Simulation summary

## non-crystalline HfO2 with 6.7 surface OH groups per square nanometer, trichloro(cyclopentadienyl)hafnium adsorbed on a full inhibitor layer of acetic acid (bound by AcOH + OH* → C2H3O2* + H2O; 6.7 per nm²), supercell area of 1.19 nm²
HSE06-D3(BJ)//r²SCAN+rVV10 results
remark: not checked against measurements; one patch of a glass that a learned potential made
molecular adsorption energy (negative if bound): -1.23 eV

## clean W(110), tetrakis(dimethylamido)hafnium adsorbed on a full inhibitor layer of tris(dimethylamino)(methyl)silane (bound by SiMe(NMe2)3 → SiC5H15N2* + C2H6N*; 1.3 per nm²), 10 Pa gas pressure, 1.48 nm² cell
transition-state theory on optB88-vdW//r²SCAN+rVV10 results
remark: not checked against measurements; the inhibitors move aside, over an unknown barrier; with estimated vibrations
log10 of the equilibrium fractional coverage by the intact molecule, ignoring reactions (250 °C): -5.7

## amorphous Si3N4 with 4.3 NH2 and 4.3 NH per nm², reaction Mo(C6H6)2 → Mo(C6H6)* + C6H6 at a full inhibitor layer of acetylacetone (enol) (bound by Hacac + NH2* → C5H7O2* + NH3; 3.4 per nm²), less one molecule per cell,, 1.16 nm² cell
rev-vdW-DF2//r²SCAN+rVV10 results
remark: not checked against measurements; an unconfirmed saddle; its edge-sharing tetrahedra may be unusually reactive; one patch of a glass that a learned potential made; the slab has a lower form
activation barrier (from the adsorbed state): 2.36 eV

## clean Rh(111), bis(ethylcyclopentadienyl)ruthenium adsorbed, supercell area of 0.99 nm²
rev-vdW-DF2//r²SCAN+rVV10 results
remark: this method missed its lab check on desorption; crowded by its periodic images; its electronic state is in doubt; r2SCAN+rVV10's magnetism here may be an artefact; the adsorbed molecule has a nearly broken bond
molecular adsorption energy (negative if bound): -2.22 eV

## non-crystalline SiO2 with 4.1 surface OH groups per square nanometer, reaction O-H* + AlHMe2 → O-AlHMe* + CH4 (AlHMe2 = hydridodimethylaluminium), supercell area of 1.45 nm²
optB88-vdW//r²SCAN+rVV10 results
remark: not checked against measurements; one patch of a glass that a learned potential made; the gaseous product is hardly bound there; the slab has a lower form
reaction energy (from the separated reactants to the adsorbed products): -2.09 eV

## a-WO3 surface (4.1 OH nm⁻²) representing the native oxide of tungsten, reaction C6H11O* + H2 → C6H12O + H* at a full inhibitor layer of 3-hexyne (bound by hexyne + H* → C6H11*; 2.7 per nm²), 10 Pa gas pressure, 1.46 nm² cell
transition-state theory on HSE06-D3(BJ)//r²SCAN+rVV10 results
remark: r2SCAN+rVV10 missed its lab check on layers' densities and losses; one patch of a glass that a learned potential made
Arrhenius activation energy of the reaction from the adsorbed state (250 °C): 2.24 eV
log10 of the rate constant of the reaction from the adsorbed state in s⁻¹ (250 °C): -10.5
log10 of the reverse rate constant in s⁻¹ (250 °C): -0.7
log10 of the reaction probability per collision (250 °C): -24.4

## hydroxylated monoclinic ZrO2 (-111) surface with a bridging OH density of 4.5 nm⁻², reaction O-H* + Mo(cht)(CO)3 → O-Mo(CO)3(cht·H)* (Mo(cht)(CO)3 = tricarbonyl(cycloheptatriene)molybdenum), supercell area of 1.33 nm²
r²SCAN+rVV10 results
length of the new H-C bond in the product: 1.10 Å
length of the new Mo-O bond in the product: 2.05 Å

## clean Co(0001), reaction C4H7O* + H2 → butanal + H* at a full inhibitor layer of butanal (bound by butanal → C4H7O* + ½ H2; 6.1 per nm²), 10 Pa gas pressure, 1.47 nm² cell
transition-state theory on r²SCAN+rVV10 results
remark: this method missed its lab check on layers' densities and losses; a higher saddle may lie on the way; an upper limit; the reference surface relaxed to a lower form; the surface rearranged as it relaxed
log10 of the net rate per site in s⁻¹, ignoring competing reactions (150 °C): -3.4
log10 of the net rate per site in s⁻¹, ignoring competing reactions (250 °C): -2.3
log10 of the net rate per site in s⁻¹, ignoring competing reactions (350 °C): -1.6
log10 of the net rate per site in s⁻¹, ignoring competing reactions (450 °C): -1.0

## non-crystalline Al2O3 with 7.2 surface OH groups per square nanometer, reaction O-H* + AlMe2(OiPr) → O-AlMe2* + iPrOH (AlMe2(OiPr) = isopropoxodimethylaluminium) at a full inhibitor layer of aniline (bound by aniline + OH* → C6H6N* + H2O; 4.5 per nm²), less one molecule per cell,, 10 Pa gas pressure, 1.11 nm² cell
transition-state theory on rev-vdW-DF2//r²SCAN+rVV10 results
remark: not checked against measurements; from a constrained structure, not a true saddle; one patch of a glass that a learned potential made; the slab has a lower form; the top may be a constrained point on the way into the layer; with estimated vibrations
log10 of the rate constant of the reaction from the adsorbed state in s⁻¹ (250 °C): 0.8

## (0001) face of ruthenium with atomic oxygen adsorbed in one of every four hcp hollows (2×2 periodicity), reaction [C6H6N]* + MoCl5 → Cl* + [C6H6N]MoCl4* at a full inhibitor layer of aniline (bound by aniline → C6H6N* + ½ H2; 4.0 per nm²), supercell area of 1.76 nm²
optB88-vdW//r²SCAN+rVV10 results
remark: not checked against measurements
reaction energy (from the separated reactants to the adsorbed products): -1.29 eV

## Si0.5Ge0.5(100) with Si–Ge dimers each carrying OH on the Si and H on the Ge, the OH alternating sides along the row, reaction O-H* + Hf(NMe2)4 → O-Hf(NMe2)3* + HNMe2 (Hf(NMe2)4 = tetrakis(dimethylamido)hafnium) at a full inhibitor layer of (dimethylamino)trimethylsilane (bound by SiMe3(NMe2) + H* → SiC3H9* + C2H7N; 3.3 per nm²), less one molecule per cell,, 10 Pa gas pressure, 1.22 nm² cell
transition-state theory on rev-vdW-DF2//r²SCAN+rVV10 results
remark: not checked against measurements; from a constrained structure, not a true saddle; one random arrangement of the alloy; with estimated vibrations
log10 of the net rate per site in s⁻¹, ignoring competing reactions (150 °C): -3.1
log10 of the net rate per site in s⁻¹, ignoring competing reactions (250 °C): -3.7
log10 of the net rate per site in s⁻¹, ignoring competing reactions (350 °C): -4.2

## Si(100)-(2×1), with one NH2 and one H on each dimer, and every NH2 on the same side of the row, reaction N-H* + Hf(MeCp)2Me(OMe) → N-Hf(MeCp)2Me* + MeOH (Hf(MeCp)2Me(OMe) = methoxo(methyl)bis(methylcyclopentadienyl)hafnium), 1.18 nm² cell
ωB97M-V//r²SCAN+rVV10 results
remark: r2SCAN+rVV10 missed its lab check on barriers; a lower path may exist; crowded by its periodic images
activation barrier (from the adsorbed state): 1.14 eV

## clean Mo(110), reaction Mo(CO)6 → Mo(CO)5* + CO* at a full inhibitor layer of acetic acid (bound by AcOH → C2H3O* + O* + ½ H2; 3.9 per nm²), 10 Pa gas pressure, 1.54 nm² cell
transition-state theory on optB88-vdW//r²SCAN+rVV10 results
remark: not checked against measurements; from a constrained structure, not a true saddle; other bonds change too; with estimated vibrations
log10 of the net rate per site in s⁻¹, ignoring competing reactions (150 °C): -11.4
log10 of the net rate per site in s⁻¹, ignoring competing reactions (250 °C): -9.9
log10 of the net rate per site in s⁻¹, ignoring competing reactions (350 °C): -8.9

## bare CoSi2(111), ending in a Si-Co-Si trilayer, reaction Hf(NMe2)4 → Hf(NMe2)3* + NMe2* (Hf(NMe2)4 = tetrakis(dimethylamido)hafnium) at a full inhibitor layer of aniline (bound by aniline → C6H6N* + H*; 3.6 per nm²), less one molecule per cell,, 1.10 nm² cell
rev-vdW-DF2//r²SCAN+rVV10 results
remark: not checked against measurements
reaction energy (from the separated reactants to the adsorbed products): 1.55 eV

## hydroxylated rutile SnO2(110), with 4.7 terminal OH and 4.7 bridging OH per nm², HfCl4 adsorbed, 10 Pa gas pressure, 1.29 nm² cell
transition-state theory on optB88-vdW//r²SCAN+rVV10 results
remark: not checked against measurements; sensitive to the slab's thickness
log10 of the equilibrium fractional coverage by the intact molecule, ignoring reactions (250 °C): 0.0

## bare Cu(111), reaction C6H5S* + H2 → PhSH + H* at a full inhibitor layer of benzenethiol (bound by PhSH → C6H5S* + ½ H2; 5.4 per nm²), 1.48 nm² cell, gas at 10 Pa
transition-state theory on optB88-vdW//r²SCAN+rVV10 results
remark: r2SCAN+rVV10 missed its lab check on layers' densities and losses; a higher saddle may lie on the way; may be too slow, as its settled product isn't used; the loss may only thin the layer
log10 of the net rate per site in s⁻¹, ignoring competing reactions (150 °C): -8.8
log10 of the net rate per site in s⁻¹, ignoring competing reactions (250 °C): -6.5
log10 of the net rate per site in s⁻¹, ignoring competing reactions (350 °C): -4.9
log10 of the net rate per site in s⁻¹, ignoring competing reactions (450 °C): -3.8

## amorphous MoO3 with 4.1 OH per nm² (a model of molybdenum's native oxide), MoCl5 adsorbed on a full inhibitor layer of (dimethylamino)trimethylsilane (bound by SiMe3(NMe2) + H* → SiC3H9* + C2H7N; 2.7 per nm²), less one molecule per cell,, 1.46 nm² cell
optB88-vdW//r²SCAN+rVV10 results
remark: not checked against measurements; one patch of a glass that a learned potential made
molecular adsorption energy (negative if bound): -1.36 eV

## bare (001) face of TiSi2 in the C54 structure (Strukturbericht notation), reaction MoCl5 → MoCl4* + Cl* at a full inhibitor layer of ethanol (bound by EtOH → C2H5O* + H*; 5.1 per nm²), 10 Pa gas pressure, 1.57 nm² cell
transition-state theory on r²SCAN+rVV10 results
remark: not checked against measurements; from a constrained structure, not a true saddle; the adsorbed precursor is ionized, so this holds only at about one per cell; the inhibitors move aside, over an unknown barrier; the product can fall back, so it assumes a further step that takes 1 s; the slab has a lower form; the top may be a constrained point on the way into the layer; with estimated vibrations
log10 of the net rate per site in s⁻¹, ignoring competing reactions (250 °C): 4.1
log10 of the net rate per site in s⁻¹, ignoring competing reactions (400 °C): 2.3
log10 of the net rate per site in s⁻¹, ignoring competing reactions (550 °C): -0.5

## NiSi(010) without adsorbates, in the Pnma convention that takes b as the shortest axis, reaction [C6H5N]H* + Ru(EtCp)2 → [C6H5N]Ru(EtCp)* + EtCpH (Ru(EtCp)2 = bis(ethylcyclopentadienyl)ruthenium) at a full inhibitor layer of aniline (bound by aniline → C6H6N* + H*; 2.7 per nm²), less one molecule per cell,, supercell area of 1.13 nm²
r²SCAN+rVV10 results
remark: not checked against measurements; crowded by its periodic images; from a constrained structure, not a true saddle; the slab has a lower form
activation barrier (from the adsorbed state): 4.12 eV

## 4H-SiC(0001), with one OH on each top Si atom, reaction O-H* + Hf(MeCp)2Me(OMe) → O-Hf(MeCp)2Me* + MeOH (Hf(MeCp)2Me(OMe) = methoxo(methyl)bis(methylcyclopentadienyl)hafnium), 0.98 nm² cell, gas at 10 Pa
transition-state theory on optB88-vdW//r²SCAN+rVV10 results
remark: r2SCAN+rVV10 missed its lab check on sticking probabilities; on the hexagonally stacked one of this polytype's two terraces; with estimated vibrations
log10 of the net rate per site in s⁻¹, ignoring competing reactions (150 °C): -12.9
log10 of the net rate per site in s⁻¹, ignoring competing reactions (250 °C): -11.3
log10 of the net rate per site in s⁻¹, ignoring competing reactions (350 °C): -10.2
log10 of the net rate per site in s⁻¹, ignoring competing reactions (450 °C): -9.4

## clean Ir(111), MoO2Cl2 adsorbed on a full inhibitor layer of aniline (bound by aniline → aniline*; 1.3 per nm²), supercell area of 1.59 nm²
r²SCAN+rVV10 results
shortest distance from the molecule's Cl to the surface's Ir: 2.49 Å
shortest distance from the molecule's O to the surface's Ir: 2.12 Å
shortest distance from the molecule's Mo to the surface's Ir: 2.38 Å
height of the precursor's Mo above the undisturbed layer's top heavy atom: 0.1 Å
net Bader charge of the adsorbed molecule: -0.83 e

## clean (110) surface of NiAl, reaction Hf(MeCp)2Me(OMe) → Hf(MeCp)2Me* + OMe* (Hf(MeCp)2Me(OMe) = methoxo(methyl)bis(methylcyclopentadienyl)hafnium), 10 Pa gas pressure, 0.92 nm² cell
transition-state theory on r²SCAN+rVV10 results
remark: this method missed its lab check on sticking probabilities; a lower path may exist; crowded by its periodic images; with estimated vibrations
log10 of the prefactor of the reaction from the adsorbed state in s⁻¹ (250 °C): 12.8
log10 of the rate constant of the reaction from the adsorbed state in s⁻¹ (250 °C): 1.4

## clean (100) surface of TiN, reaction Mo(CO)6 → Mo(CO)5* + CO* at a full inhibitor layer of acetylacetone (enol) (bound by Hacac → C5H7O2* + ½ H2; 3.4 per nm²), less one molecule per cell,, supercell area of 1.78 nm²
r²SCAN+rVV10 results
reacting Mo-C distance at the transition state: 2.39 Å
reacting Mo-Ti distance at the transition state: 3.36 Å
reacting C-Ti distance at the transition state: 2.20 Å

## wurtzite CoO(0001) with 5.7 bridging OH per nm² (a model of cobalt's native oxide), reaction O-H* + Hf(NMe2)4 → O-Hf(NMe2)3* + HNMe2 (Hf(NMe2)4 = tetrakis(dimethylamido)hafnium) at a full inhibitor layer of ethanol (bound by EtOH + OH* → C2H5O* + H2O; 5.7 per nm²), less one molecule per cell,, 1.40 nm² cell, gas at 10 Pa
transition-state theory on HSE06-D3(BJ)//r²SCAN+rVV10 results
remark: not checked against measurements; with estimated vibrations
log10 of the net rate per site in s⁻¹, ignoring competing reactions (150 °C): -18.2
log10 of the net rate per site in s⁻¹, ignoring competing reactions (250 °C): -15.7
log10 of the net rate per site in s⁻¹, ignoring competing reactions (350 °C): -14.1

## bare Mo(110) versus amorphous Si2N2O with 1.7 NH2, 3.4 OH and 3.4 NH per nm², initial uptake of MoCl5 with no inhibitor, precursor pressure at the surface 10 Pa
transition-state theory on rev-vdW-DF2//r²SCAN+rVV10 (no better than guessing on published processes) results
remark: this method missed its lab check on sticking probabilities; first steps on ideal surfaces, not a film's selectivity; one patch of a glass that a learned potential made; the slab has a lower form; this approach missed its lab check on selectivity; uptake on Mo(110) may be too high
log10 of the uptake rate on Mo(110) over that on Si2N2O (250 °C): 0.0
log10 of the uptake rate on Mo(110) over that on Si2N2O (400 °C): 0.1
log10 of the uptake rate on Mo(110) over that on Si2N2O (550 °C): 0.4

## bare Ru(0001) versus β-Si3N4(0001) with 6.0 Cl and 6.0 NH per nm², initial uptake of tricarbonyl(2,3-dimethylbutadiene)ruthenium with no inhibitor, precursor pressure at the surface 10 Pa
transition-state theory on rev-vdW-DF2//r²SCAN+rVV10 (no better than guessing on published processes) results
remark: this method missed its lab check on sticking probabilities; first steps on ideal surfaces, not a film's selectivity; this approach missed its lab check on selectivity; uptake on Ru(0001) may be too high
log10 of the uptake rate on Ru(0001) over that on chlorinated Si3N4 (150 °C): 20.1
log10 of the uptake rate on Ru(0001) over that on chlorinated Si3N4 (250 °C): 17.1
log10 of the uptake rate on Ru(0001) over that on chlorinated Si3N4 (350 °C): 15.0